First-principles data

β-gallia (space group C2/m, #12), Zn-Si pair (Zn$_\text{Ga}$–Si$_\text{Ga}$), charge +1, at a 4-fold site of Ga, C1 symmetry, local vibrational mode: the highest of 4, mainly a stretch of O-Si
functional: r2SCAN meta-GGA
remark: its lab check passed, but had no case like this
isotope shift of the harmonic wavenumber (³⁰Si in place of ²⁸Si at the defect's Si): -11.9 cm-1
isotope shift of the harmonic wavenumber (¹⁸O in place of ¹⁶O at an O 1.62 Å from the defect's Si): -26.9 cm-1

a free-standing (111) film of 6 cation layers cut from monoclinic (P21/c) ZrO2, bare, doped with 2 Y for Zr and 1 O vacancy per 49 Å² cell, dopants in the middle layers
functional: PBEsol on r²SCAN+rVV10 geometries
remark: not checked against measurements
solution energy (taking up bixbyite Y2O3 and giving off monoclinic ZrO2): 0.629 eV per Y
magnitude of the change on doping in the vacuum-level step: 0.22 eV

Ge(110), with one H on each top Ge atom, etch step (*Ge)(*GeH)2GeBr + H2O(g) → (*Ge)(*GeH)GeBr(OH) + *GeH2 (H2O breaking the Ge-Ge chain bond), 1.36 nm² cell
functional: HSE06-D3(BJ)//r²SCAN+rVV10
remark: r2SCAN+rVV10 missed its lab check on barriers
activation barrier (from the adsorbed state): 2.74 eV
transition-state energy (relative to the separated reactants): 2.53 eV
reverse barrier: 1.10 eV

HfZrO4 (space group Pc), Sc on Hf's site next to interstitial H, an ordered alloy, in its lowest form at each charge
functional: DD-r²SCAN
remark: not checked against measurements
relaxation volume (charge -2, Fermi level at the valence band top): 4.4 Å³
relaxation volume (charge -2, Fermi level at the conduction band bottom): 0.0 Å³
slope of the formation energy with tensile biaxial strain in the (001) plane (charge -2, Fermi level at the valence band top): -18 meV/%
slope of the formation energy with tensile strain under uniaxial stress along [100] (charge -2, Fermi level at the valence band top): 65 meV/%